Simulation summary

| Crystal | System | Method | Remark | ΔBE(Hf 4f7/2) vs. the substrate peak [eV] |
|---|---|---|---|---|
| monoclinic HfO₂(1̄11) fluorinated to 18.3 F atoms/nm² | surface Hf atom (bonded to 3 O and 4 F, and to O of the adsorbate; 2.1 Å below the adsorbate-free surface's top heavy atom) beside intact adsorbed CF3COOH, adsorbed at a surface density of 0.76 × 10¹⁴ per cm² | PBEsol ΔSCF on r2SCAN+rVV10 geometries | its lab check passed, but had no case like this; the surface is metastable, as it has a lower form; a bond of the surface opens; less sure for a transition metal in a compound | 1.02 |